| Formula | Symmetry | System | Theory | Remark | Result |
|---|---|---|---|---|---|
| Nb | Im-3m | vacancy of Nb | RPBE | the same calculation in PBEsol missed its lab check | isotropic elastic dipole (positive for lattice expansion) -8.2 eV |
| diamond cubic Si | - | Ga_i, lowest-energy structure taken separately for each charge | r²SCAN | - | triply degenerate eigenvalue of the elastic dipole tensor (q = +1, E_F = E_v, > 0 for dilatation of the crystal) 8.5 eV |
| periclase (MgO) | - | Mn_Mg, lowest-energy structure taken separately for each charge | r²SCAN | the supercell may bias an open shell's anisotropy; not checked against measurements | isotropic elastic dipole in charge state 0 (positive for lattice expansion) 3.7 eV |
| body-centered cubic Mo | - | Cd_Mo | r²SCAN | the same calculation in PBEsol missed its lab check | isotropic elastic dipole (positive for lattice expansion) 5.1 eV |
| cubic C | #227 | Ru_C, lowest-energy structure taken separately for each charge | DD-r2SCAN | - | isotropic elastic dipole in charge state 0 (positive for lattice expansion) 35.7 eV |
| B2 RuAl | Pm-3m | Fe on Al's site | GGA-PBEsol | not checked against measurements | isotropic elastic dipole (positive for lattice expansion) -2.3 eV |
| zinc blende InP | - | Ge_P, lowest-energy structure taken separately for each charge | r²SCAN | - | triply degenerate eigenvalue of the elastic dipole tensor (q = -1, E_F = E_v, > 0 for dilatation of the crystal) 2.8 eV |
| fluorite-type CoSi2 | Fm-3m | Cu on Co's site | GGA-PBEsol | not checked against measurements | isotropic elastic dipole (positive for lattice expansion) 3.9 eV |
| α-W | - | Ni_W | RPBE | the same calculation in PBEsol missed its lab check | isotropic elastic dipole (positive for lattice expansion) -6.8 eV |
| fcc Al | - | In_Al | r²SCAN | the same calculation in PBEsol missed its lab check | isotropic elastic dipole (positive for lattice expansion) 5.5 eV |
| rock salt TiN | - | In_Ti | r²SCAN | not checked against measurements | isotropic elastic dipole (positive for lattice expansion) 12.6 eV |
| cubic Cu | #225 | Ru_Cu | GGA-PBEsol | this method missed its lab check | isotropic elastic dipole (positive for lattice expansion) 3.1 eV |
| diamond-cubic Ge | Fd-3m | C on Ge's site, in its lowest form at each charge | DD-r2SCAN | - | isotropic elastic dipole in charge state 0 (positive for lattice expansion) -12.4 eV |
| fluorite-type NiSi2 | - | Li_Ni | GGA-PBEsol | not checked against measurements | isotropic elastic dipole (positive for lattice expansion) 4.1 eV |
| face-centered cubic Pt | - | Ru_Pt | RPBE | the same calculation in PBEsol missed its lab check | isotropic elastic dipole (positive for lattice expansion) -2.9 eV |
| zinc-blende GaP | F-43m | vacancy of P, in its lowest form at each charge | DD-r2SCAN | not checked against measurements | triply degenerate eigenvalue of the elastic dipole tensor (q = +3, E_F = E_v, > 0 for dilatation of the crystal) 11.9 eV |
| rock salt TiC | - | Fe_Ti | r²SCAN | not checked against measurements | isotropic elastic dipole (positive for lattice expansion) -5.4 eV |
| cubic Ta | #229 | Cr_Ta | r²SCAN | the same calculation in PBEsol missed its lab check | isotropic elastic dipole (positive for lattice expansion) -5.2 eV |
| rock-salt TaC | Fm-3m | B on C's site | GGA-PBEsol | not checked against measurements | isotropic elastic dipole (positive for lattice expansion) 3.7 eV |
| CaF2 | Fm-3m | O on F's site next to a vacancy of Ca, in its lowest form at each charge | r²SCAN | the supercell may bias an open shell's anisotropy; not checked against measurements | triply degenerate eigenvalue of the elastic dipole tensor (q = -2, E_F = E_v, > 0 for dilatation of the crystal) 10.4 eV |
| B3 AlAs | - | v_As, lowest-energy structure taken separately for each charge | DD-r2SCAN | not checked against measurements | triply degenerate eigenvalue of the elastic dipole tensor (q = +1, E_F = E_v, > 0 for dilatation of the crystal) -5.4 eV |
| B2 AlNi | #221 | Mn_Ni | RPBE | not checked against measurements | isotropic elastic dipole (positive for lattice expansion) 0.7 eV |
| zinc-blende SiGe | F-43m | interstitial vanadium (V, which isn't a vacancy), an ordered alloy, in its lowest form at each charge | HSE | not checked against measurements | triply degenerate eigenvalue of the elastic dipole tensor (q = +2, E_F = E_v, > 0 for dilatation of the crystal) 5.8 eV |
| zinc blende ZnS | - | P_S, lowest-energy structure taken separately for each charge | HSE | not checked against measurements | triply degenerate eigenvalue of the elastic dipole tensor (q = -1, E_F = E_v, > 0 for dilatation of the crystal) 1.1 eV |
| cubic Ni | #225 | Ta_Ni | RPBE | this method missed its lab check | isotropic elastic dipole (positive for lattice expansion) 7.2 eV |
| rock salt ZrN | - | Sn_Zr | r²SCAN | not checked against measurements | isotropic elastic dipole (positive for lattice expansion) 4.3 eV |
| ZB GaAs | - | Zn_i, ground-state configuration along the migration path | r²SCAN | this method missed its lab check | triply degenerate eigenvalue of the elastic dipole tensor (q = +2, E_F = E_v, > 0 for dilatation of the crystal) 8.5 eV |
| cubic Au | #225 | O_i, ground-state configuration along the migration path | r²SCAN | the same calculation in PBEsol missed its lab check | isotropic elastic dipole (positive for lattice expansion) 13.7 eV |
| 3C-SiC | #216 | Cl_C, lowest-energy structure taken separately for each charge | r²SCAN | not checked against measurements | triply degenerate eigenvalue of the elastic dipole tensor (q = +3, E_F = E_v, > 0 for dilatation of the crystal) 15.5 eV |
| Rh | Fm-3m | interstitial O, in the lowest form on its migration path | RPBE | the same calculation in PBEsol missed its lab check | isotropic elastic dipole (positive for lattice expansion) 18.7 eV |